{"formula": "bare Mo(110) versus AlN(0001), with NH2 on three in four of the top Al atoms and NH3 on the rest", "case": "initial uptake of MoCl5 after the inhibitor acetylacetone (enol) (100 Pa; a layer with a one-molecule gap in each cell wherever it stays), precursor at 10 Pa", "xc": "transition-state theory on optB88-vdW//r²SCAN+rVV10 (no better than guessing on published processes)", "remark": "r2SCAN+rVV10 missed its lab check on sticking probabilities; first steps on ideal surfaces, not a film's selectivity; this approach missed its lab check on selectivity; uptake on AlN may be too low; uptake on Mo(110) may be too high", "decadic logarithm of the uptake rate ratio r(Mo(110))/r(AlN) at 250 °C": 2.9, "decadic logarithm of the uptake rate ratio r(Mo(110))/r(AlN) at 400 °C": 3.4, "decadic logarithm of the uptake rate ratio r(Mo(110))/r(AlN) at 550 °C": 3.6}